First-principles data

| Compound | System | Method | ΔE_mix vs. isostructural 2D Sb₂Se₃ and 2D Sb₂S₃ [meV atom⁻¹] |
|---|---|---|---|
| ordered Sb₂Se₂.₅S₀.₅ | two-dimensional structure | DFT-PBE | -2.215 |